Calculated properties

Q: What does r2SCAN give for the Σ7 (321)[-111] symmetric tilt grain boundary in bcc Mo (pulled along its normal at 0 K with the lateral lattice held, 30-site bicrystal 2.7 Å across at its narrowest with boundaries 13 Å apart, 450 eV cutoff, strain counted from the clean bicrystal's length)?
A: The distance between the Mo-Mo neighbours that the load stretches most (at the highest stress) is 3.19 Å, the radius of the largest void, to the nearest nucleus (at the highest stress) is 2.3 Å and the largest lateral slip between neighbouring atoms (at the highest stress) is 0.2 Å.